First-principles data

Crystal & Space group & Functional & Computed band gap [eV] \\
\hline
Cr2SnV3(PO4)6 & P1 & HSE06 & 0.53 \\